cod adsorbed on Ru(0001), cod: 1,5-cyclooctadiene
functional: r2SCAN+rVV10//rev-vdW-DF2
remark: the same calculation in rev-vdW-DF2 missed its lab check on binding energies
harmonic Gibbs free energy of adsorption at 10 Pa and 200 °C: -1.54 eV
harmonic Gibbs free energy of adsorption at 10 Pa and 300 °C: -1.23 eV
harmonic Gibbs free energy of adsorption at 10 Pa and 400 °C: -0.93 eV

I* on Si-terminated HfSi(210) (lattice constants b < c < a)
functional: rev-vdW-DF2
remark: this method missed its lab check on binding energies
harmonic Gibbs free energy of adsorption at 10 Pa and 200 °C: -1.95 eV
harmonic Gibbs free energy of adsorption at 10 Pa and 300 °C: -1.75 eV
harmonic Gibbs free energy of adsorption at 10 Pa and 400 °C: -1.54 eV